Simulation summary

| Compound | Functional | Shortest Ti-Ti distance [Å] |
|---|---|---|
| (11-24)[1-100] STGB in hcp Ti | DFT-r2SCAN | 2.74 |